Computed values

## Hf6MoAl (I4/mmm, No. 139), (100)-oriented surface, film 4.5 angstroms in thickness
HSEsol results
electronic DOS in a window of about ±0.2 eV centered on the Fermi energy: 0.754 states/eV per atom

## Ca6ZnGa (I4/mmm, No. 139)
PBEsol results
electronic DOS in a window of about ±0.2 eV centered on the Fermi energy: 0.760 states/eV per atom
Hill-averaged shear modulus GH: 17.25 GPa
Young's modulus (Voigt–Reuss–Hill average): 42.13 GPa
stiffness matrix element C11: 46.97 GPa
stiffness matrix element C12: 13.11 GPa
stiffness matrix element C13: 17.65 GPa

## PdAgF4 (P21/c, No. 14), (001)-oriented surface, film 5.6 angstroms in thickness
PBEsol results
remark: doubtful: a missing or small moment may come from starting with too little spin, or none
electronic DOS in a window of about ±0.2 eV centered on the Fermi energy: 1.082 states/eV per atom

## Sc5PtNi4 (P4/mmm, No. 123), (101)-oriented surface, film 9.3 angstroms in thickness
r2SCAN results
electronic DOS in a window of about ±0.2 eV centered on the Fermi energy: 0.728 states/eV per atom

## InAl8 (I4/mmm, No. 139), (001)-oriented surface, film 8.0 angstroms in thickness
TASK results
remark: doubtful
electronic DOS in a window of about ±0.2 eV centered on the Fermi energy: 0.405 states/eV per atom

## Au5Ag2 (C2/c), (001) surface, 7.5 Å film
r2SCAN+SOC results
electronic DOS in a window of about ±0.2 eV centered on the Fermi energy: 0.304 states/eV per atom

## FeB (Pnma), (001) surface, 5.9 Å film
WC results
electronic DOS in a window of about ±0.2 eV centered on the Fermi energy: 0.602 states/eV per atom
spin polarization near EF: -50.19 %
maximum local spin moment: 1.858 μ_B

## ZrPd3 (I4/mmm, No. 139), (100)-oriented surface, film 5.9 angstroms in thickness
r2SCAN+rVV10 results
electronic DOS in a window of about ±0.2 eV centered on the Fermi energy: 0.684 states/eV per atom

## Sc5Ru4In (P4/mmm, No. 123), (101)-oriented surface, film 9.4 angstroms in thickness
PBEsol results
electronic DOS in a window of about ±0.2 eV centered on the Fermi energy: 0.872 states/eV per atom

## AlSb (Cm, No. 8), (010)-oriented surface, film 4.8 angstroms in thickness
HSE06 results
remark: doubtful
electronic DOS in a window of about ±0.2 eV centered on the Fermi energy: 0.286 states/eV per atom

## La2Rh2Au (P4/mbm), (100) surface, 7.4 Å film
r2SCAN+D3(BJ) results
electronic DOS in a window of about ±0.2 eV centered on the Fermi energy: 0.604 states/eV per atom

## W4Ir5Zn (P4/mmm, No. 123), (101)-oriented surface, film 11.0 angstroms in thickness
r2SCAN+SOC results
electronic DOS in a window of about ±0.2 eV centered on the Fermi energy: 0.724 states/eV per atom

## Mo3MnGa2C2 (P3m1, No. 156), (11-20)-oriented surface, film 6.0 angstroms in thickness
r2SCAN results
electronic DOS in a window of about ±0.2 eV centered on the Fermi energy: 0.559 states/eV per atom
spin polarization near EF: 2.01 %
maximum local spin moment: 3.377 μ_B

## Y2TeS (P63/mmc), (11-20) surface, 10.0 Å film
PBEsol results
electronic DOS in a window of about ±0.2 eV centered on the Fermi energy: 0.603 states/eV per atom

## Ru4RhAl5, (110) film, approximately 9 Å thick, {310} in cubic notation, with platinum replacing the outermost aluminum
r2SCAN results
electronic DOS in a window of about ±0.2 eV centered on the Fermi energy: 0.919 states/eV per atom

## Mn2FeAl3 (P4/mmm)
r2SCAN results
electronic DOS in a window of about ±0.2 eV centered on the Fermi energy: 0.605 states/eV per atom
spin polarization near EF: -16.38 %
maximum local spin moment: 2.519 μ_B

## PtNi2Si3 (R3m)
HSE12 results
electronic DOS in a window of about ±0.2 eV centered on the Fermi energy: 0.309 states/eV per atom

## TiTaMoCo (F-43m, No. 216), (110)-oriented surface, film 6.5 angstroms in thickness
N12 results
remark: doubtful
electronic DOS in a window of about ±0.2 eV centered on the Fermi energy: 1.129 states/eV per atom

## BaIrCu (C2/m, No. 12)
r2SCAN+SOC results
electronic DOS in a window of about ±0.2 eV centered on the Fermi energy: 0.367 states/eV per atom

## Sc2Cu2Zn (P4/mbm, No. 127)
PBEsol results
electronic DOS in a window of about ±0.2 eV centered on the Fermi energy: 0.925 states/eV per atom

## Y4N3 (I4/mmm, No. 139), (100)-oriented surface, film 4.9 angstroms in thickness
r2SCAN results
electronic DOS in a window of about ±0.2 eV centered on the Fermi energy: 0.690 states/eV per atom

## Sc3Hf2ZrN6 (C2/m, No. 12), (010)-oriented surface, film 14.3 angstroms in thickness
TM results
electronic DOS in a window of about ±0.2 eV centered on the Fermi energy: 0.375 states/eV per atom

## VW (P4/nmm, No. 129)
MS-B86bl results
electronic DOS in a window of about ±0.2 eV centered on the Fermi energy: 0.867 states/eV per atom
average Fermi velocity: 5.082 10⁵ m/s

## BaCoTaO5 (C2/c, No. 15), (110)-oriented surface, film 10.6 angstroms in thickness
PBEsol results
electronic DOS in a window of about ±0.2 eV centered on the Fermi energy: 0.327 states/eV per atom
spin polarization near EF: -99.96 %
maximum local spin moment: 2.714 μ_B

## RuWO5 (Pmma, No. 51), (110)-oriented surface, film 6.7 angstroms in thickness
r2SCAN+rVV10 results
electronic DOS in a window of about ±0.2 eV centered on the Fermi energy: 0.279 states/eV per atom

## ScZr2Rh4Zn (R-3m), (11-20) surface, 11.2 Å film
r2SCAN results
electronic DOS in a window of about ±0.2 eV centered on the Fermi energy: 0.569 states/eV per atom

## Ta3WC3 (R3m, No. 160), (11-20)-oriented surface, film 6.1 angstroms in thickness
r2SCAN results
electronic DOS in a window of about ±0.2 eV centered on the Fermi energy: 0.616 states/eV per atom

## BaMgAu2Zn2 (P-3m1, No. 164)
optB88-vdW results
electronic DOS in a window of about ±0.2 eV centered on the Fermi energy: 0.504 states/eV per atom

## TaMo3 (P4/nmm)
SCAN+rVV10 results
electronic DOS in a window of about ±0.2 eV centered on the Fermi energy: 0.399 states/eV per atom

## AgCu4 (I4/mmm, No. 139)
r2SCAN+D4 results
electronic DOS in a window of about ±0.2 eV centered on the Fermi energy: 0.283 states/eV per atom

## BaPt4Al4 (I4/m, No. 87)
PBEsol results
electronic DOS in a window of about ±0.2 eV centered on the Fermi energy: 0.375 states/eV per atom
Hill-averaged shear modulus GH: 33.02 GPa
Young's modulus (Voigt–Reuss–Hill average): 90.38 GPa
stiffness matrix element C11: 146.2 GPa
stiffness matrix element C12: 108.2 GPa
stiffness matrix element C13: 71.79 GPa

## RhNi3, (100) film, about 8 Å thick ({0001} on the underlying hexagonal axes), with Pd for the outermost Ni
PBEsol results
electronic DOS in a window of about ±0.2 eV centered on the Fermi energy: 1.394 states/eV per atom
spin polarization near EF: -37.98 %
maximum local spin moment: 0.908 μ_B